Simulation summary

Crystal; System; Functional; Mean Bader charge of Ge [e]; Mean Bader charge of Zr [e]; Mean Bader charge of Ce [e]; Mean Bader charge of O [e]
monoclinic (P21/c) ZrO2 with Ge on 3.12% of the cation sites and Ce on 3.12% of the cation sites; stress-free, one quasi-random Zr30GeCeO64 cell; r²SCAN+rVV10; 2.51; 2.68; 2.41; -1.33